Simulation summary

| Compound | System | Method | Remark | Result |
|---|---|---|---|---|
| Sn_Ga with an additional F near the a-SiO₂/a-InGaZnO₄ interface, model 2 | 6.3 Å from interface 1 on the amorphous InGaZnO₄ side | HSE06 | one site in one model; includes a wider rearrangement of the stack; not checked against measurements | detachment energy of fluorine as a free atom when the Fermi level lies at the valence band edge of amorphous InGaZnO₄ 1.45 eV; fluorine binding energy (positive when bound, relative to the free atom) for a midgap Fermi level in amorphous InGaZnO₄ 2.76 eV; binding energy E_b referenced to an isolated F atom, positive for a bound state, for the Fermi level at the conduction band minimum of amorphous InGaZnO₄ 4.07 eV |
| an O vacancy with added F near the interface of amorphous HfO2 on amorphous InGaZnO4 | 0.0 Å into the amorphous HfO2 from interface 1 | HSE06 | one site in one model; includes a wider rearrangement of the stack; a lower structure may be missing; not checked against measurements | detachment energy of fluorine as a free atom when the Fermi level lies at the valence band edge of amorphous InGaZnO₄ 1.77 eV; fluorine binding energy (positive when bound, relative to the free atom) for a midgap Fermi level in amorphous InGaZnO₄ 3.08 eV; binding energy E_b referenced to an isolated F atom, positive for a bound state, for the Fermi level at the conduction band minimum of amorphous InGaZnO₄ 4.39 eV |
| oxygen vacancy with incorporated fluorine near the interface between amorphous Al₂O₃ and the amorphous InGaZn₄O₇ beneath it | 0.7 Å from interface 1 on the amorphous Al₂O₃ side | HISS | one site in one model; includes a wider rearrangement of the stack; a lower structure may be missing; not checked against measurements | detachment energy of fluorine as a free atom when the Fermi level lies at the valence band edge of amorphous InGaZn₄O₇ 2.43 eV; fluorine binding energy (positive when bound, relative to the free atom) for a midgap Fermi level in amorphous InGaZn₄O₇ 4.13 eV; binding energy E_b referenced to an isolated F atom, positive for a bound state, for the Fermi level at the conduction band minimum of amorphous InGaZn₄O₇ 5.83 eV |
| N substituting for O, with F added, near the a-Al₂O₃/a-InGaZnO₄ interface | 2.5 Å from interface 1 on the amorphous InGaZnO₄ side | r2SCAN | one site in one model; includes a wider rearrangement of the stack; not checked against measurements | dissociation energy for release of a free F atom, defect charge q = +1 in both initial and final states 3.78 eV |
| As dangling bond (backed by one As, one Ga and one In) with added F near the interface of Al2O3 on As-terminated In0.5Ga0.5As(001) | 0.9 Å into the In₀.₅Ga₀.₅As from its upper (001) interface with Al₂O₃, arsenic-terminated (interface 1) | HSE06 | one site in one model; the site was built around H, so may be tight; a lower structure may be missing; the passivant doesn't stay bonded at the defect; the defect moves or rebonds away from this site; not checked against measurements | dissociation energy for release of a free F atom, defect charge q = -1 in both initial and final states 5.11 eV; F removal energy referenced to the free atom at E_F = (E_c + E_v)/2 of In₀.₅Ga₀.₅As (positive if bound) 5.11 eV; fluorine binding energy referenced to the isolated atom in the n-type limit (Fermi energy at the CBM of In₀.₅Ga₀.₅As, positive if favorable) 5.28 eV |
| N vacancy with added F near the interface of SiO2 on the polar faces of GaN | at a depth of 1.3 Å in GaN, measured from interface 1 between its Ga face (0001) and SiO₂ | r2SCAN | one site in one model; the defect moves or rebonds away from this site; includes a wider rearrangement of the stack; not checked against measurements | dissociation energy for release of a free F atom, defect charge q = 0 in both initial and final states 4.67 eV; fluorine binding energy referenced to the isolated atom in the n-type limit (Fermi energy at the CBM of GaN, positive if favorable) 4.67 eV |
| oxygen vacancy with incorporated fluorine near the interface between amorphous Al₂O₃ and the amorphous In₃GaZn₂O₈ beneath it | 5.2 Å from interface 1 on the amorphous Al₂O₃ side | r2SCAN | one site in one model; not checked against measurements | dissociation energy for release of a free F atom, defect charge q = +1 in both initial and final states 7.43 eV |
| oxygen vacancy with incorporated fluorine near the interface between amorphous HfO₂ and the amorphous InGa₃Zn₂O₈ beneath it | 0.7 Å from interface 2 on the amorphous InGa₃Zn₂O₈ side | r2SCAN | one site in one model; not checked against measurements | dissociation energy for release of a free F atom, defect charge q = +1 in both initial and final states 6.36 eV |
| Si dangling bond (backed by two N and one O) with added F near the interface of Si4O5N2 on Si(001) | 4.1 Å from interface 1 on the amorphous Si₄O₅N₂ side | r2SCAN | one site in one model; the site was built around H, so may be tight; a lower structure may be missing; not checked against measurements | dissociation energy for release of a free F atom, defect charge q = 0 in both initial and final states 5.60 eV; F detachment energy to a free atom (electron chemical potential at the Si valence band top, positive if bound) 5.60 eV; F binding energy with respect to the isolated atom, Fermi energy at the centre of the Si band gap (positive if binding is favourable) 5.60 eV; binding energy E_b with respect to a free F atom (E_F at the Si CBM, E_b > 0 if bound) 5.60 eV |
| Si dangling bond (backed by three O) with added F near the interface of SiO2 on Si(001) | 3.1 Å from interface 1 on the amorphous SiO₂ side | HISS | one site in one model; the site was built around H, so may be tight; a lower structure may be missing; not checked against measurements | dissociation energy for release of a free F atom, defect charge q = 0 in both initial and final states 7.17 eV; F detachment energy to a free atom (electron chemical potential at the Si valence band top, positive if bound) 6.74 eV; F binding energy with respect to the isolated atom, Fermi energy at the centre of the Si band gap (positive if binding is favourable) 7.17 eV; binding energy E_b with respect to a free F atom (E_F at the Si CBM, E_b > 0 if bound) 7.17 eV |
| N dangling bond (backed by three Ga) with added F near the interface of Al2O3 on GaN(0001) | at a depth of 1.3 Å in GaN, measured from interface 2 between its N face (0001̄) and Al₂O₃ | HISS | one site in one model; the site was built around H, so may be tight; a lower structure may be missing; the passivant doesn't stay bonded at the defect; the defect moves or rebonds away from this site; not checked against measurements | dissociation energy for release of a free F atom, defect charge q = -1 in both initial and final states 2.51 eV; F removal energy referenced to the free atom at E_F = (E_c + E_v)/2 of GaN (positive if bound) 2.51 eV; fluorine binding energy referenced to the isolated atom in the n-type limit (Fermi energy at the CBM of GaN, positive if favorable) 4.09 eV |
| Si dangling bond with three C neighbors and an added F atom near the polar 4H-SiC/SiO₂ interface | in the 4H-SiC, 0.8 Å away from interface 1 with SiO₂, Si face (0001) | HISS | one site in one model; the site was built around H, so may be tight; a lower structure may be missing; not checked against measurements | dissociation energy for release of a free F atom, defect charge q = 0 in both initial and final states 6.02 eV; energy released on capture of an isolated fluorine atom from vacuum (E_F − E_V = 0 in 4H-SiC) 4.03 eV; F binding energy E_b (free-atom reference, positive if bound, E_F at 4H-SiC midgap) 5.86 eV; E_b vs. free F atom (E_F = E_c of 4H-SiC, > 0 if bound) 5.89 eV |
| Si dangling bond (backed by two Si and one Ge) with added F near the interface of HfO2/SiO2 on Si0.5Ge0.5(001) strained to Si | 0.6 Å inside Si₀.₅Ge₀.₅ from interface 1, the top Si₀.₅Ge₀.₅ (001) surface capped by SiO₂ | r2SCAN | one site in one model; the site was built around H, so may be tight; a lower structure may be missing; not checked against measurements | dissociation energy for release of a free F atom, defect charge q = 0 in both initial and final states 5.79 eV; binding energy (BE) relative to gas-phase atomic F (E_F − E_VBM = 0 in Si₀.₅Ge₀.₅, positive means bound) 5.79 eV; F removal energy referenced to the free atom at E_F = (E_c + E_v)/2 of Si₀.₅Ge₀.₅ (positive if bound) 5.68 eV; fluorine binding energy referenced to the isolated atom in the n-type limit (Fermi energy at the CBM of Si₀.₅Ge₀.₅, positive if favorable) 5.47 eV |